DFT results

Task: estimate the r²SCAN result for Ti2CoIrSb2 in Pm.
Answer: mean Bader atomic volume of titanium 10.8 Å³, mean Bader atomic volume of cobalt 15.9 Å³, mean Bader atomic volume of iridium 24.1 Å³ and mean Bader atomic volume of antimony 23.4 Å³

Task: estimate the r²SCAN result for Zr3Ni2AuZn3 in P-62m.
Answer: mean Bader atomic volume of zirconium 14.4 Å³, mean Bader atomic volume of nickel 18.0 Å³, mean Bader atomic volume of gold 22.2 Å³ and mean Bader atomic volume of zinc 15.2 Å³

Task: estimate the r2SCAN+rVV10 result for monoclinic Re$_2$NS$_2$Cl$_{11}$ in C2/c, #15.
Answer: mean Bader atomic volume of rhenium 12.8 Å³, mean Bader atomic volume of nitrogen 16.5 Å³, mean Bader atomic volume of sulfur 18.2 Å³ and mean Bader atomic volume of chlorine 28.4 Å³

Q: What does r2SCAN+rVV10 give for monoclinic RhY$_6$Te$_5$ in C2/m, #12?
A: The mean Bader atomic volume of yttrium is 17.0 Å³, the mean Bader atomic volume of rhodium is 37.4 Å³ and the mean Bader atomic volume of tellurium is 41.5 Å³.

Task: estimate the r2SCAN+U result for trigonal Np$_2$AcCs$_3$O$_9$ in P-3m1, #164.
Answer: mean Bader atomic volume of cesium 29.3 Å³, mean Bader atomic volume of actinium 21.7 Å³, mean Bader atomic volume of neptunium 14.2 Å³ and mean Bader atomic volume of oxygen 14.6 Å³

Q: What does r²SCAN give for orthorhombic Al$_3$Zn$_3$Ta$_2$ in Pmmm, #47?
A: The mean Bader atomic volume of tantalum is 19.8 Å³, the mean Bader atomic volume of zinc is 15.4 Å³ and the mean Bader atomic volume of aluminum is 11.7 Å³.

Q: What does r²SCAN give for orthorhombic IrU in Cmcm, #63?
A: The mean Bader atomic volume of uranium is 19.6 Å³ and the mean Bader atomic volume of iridium is 22.8 Å³.

Q: What does r²SCAN give for orthorhombic AlZr$_3$Hf$_2$ in Pmc2$_1$, #26?
A: The mean Bader atomic volume of hafnium is 23.9 Å³, the mean Bader atomic volume of zirconium is 20.0 Å³ and the mean Bader atomic volume of aluminum is 22.9 Å³.

Q: What does r2SCAN+rVV10 give for triclinic ordered AuBr$_{1.5}$Cl$_{0.5}$ in P-1, #2?
A: The mean Bader atomic volume of gold is 22.8 Å³, the mean Bader atomic volume of bromine is 29.7 Å³ and the mean Bader atomic volume of chlorine is 29.4 Å³.

Q: What does r²SCAN give for monoclinic ZrHfO in P2$_1$/c, #14?
A: The mean Bader atomic volume of hafnium is 19.0 Å³, the mean Bader atomic volume of zirconium is 17.4 Å³ and the mean Bader atomic volume of oxygen is 10.3 Å³.

Task: estimate the r²SCAN result for trigonal In$_3$CuY$_2$ in P3m1, #156.
Answer: mean Bader atomic volume of yttrium 17.5 Å³, mean Bader atomic volume of copper 21.0 Å³ and mean Bader atomic volume of indium 28.8 Å³

Task: estimate the r²SCAN result for rhombohedral PdMgF$_6$ in R-3, #148.
Answer: mean Bader atomic volume of magnesium 4.5 Å³, mean Bader atomic volume of palladium 10.2 Å³ and mean Bader atomic volume of fluorine 13.5 Å³

Q: What does r²SCAN give for elpasolite YNaCs$_2$F$_6$?
A: The mean Bader atomic volume of cesium is 32.7 Å³, the mean Bader atomic volume of sodium is 8.3 Å³, the mean Bader atomic volume of yttrium is 12.0 Å³ and the mean Bader atomic volume of fluorine is 16.3 Å³.

Task: estimate the r²SCAN result for orthorhombic IrRuV$_2$ in Amm2, #38.
Answer: mean Bader atomic volume of vanadium 9.2 Å³, mean Bader atomic volume of ruthenium 16.7 Å³ and mean Bader atomic volume of iridium 19.3 Å³

Task: estimate the r²SCAN result for trigonal SnIn$_6$Ca$_2$ in P-3m1, #164.
Answer: mean Bader atomic volume of calcium 17.1 Å³, mean Bader atomic volume of indium 30.3 Å³ and mean Bader atomic volume of tin 30.8 Å³

Q: What does r2SCAN+U give for triclinic Cr$_5$O$_{10}$P$_2$ in P-1, #2?
A: The mean Bader atomic volume of chromium is 12.0 Å³, the mean Bader atomic volume of phosphorus is 2.8 Å³ and the mean Bader atomic volume of oxygen is 14.2 Å³.